Computed values

Crystal; System; Theory; Remark; Bader charge on the adsorbate (net, positive for electron loss) [e]; ΔE_vac on adsorption [eV]
PH3 adsorption on AlN(0001) with F coverage of three quarters relative to the top Al atoms; intact molecule, surface coverage 1.00 nm^-2; r2SCAN+rVV10; "the slab has an unscreened polarization field; a bond of the surface opens"; 0.10; 0.06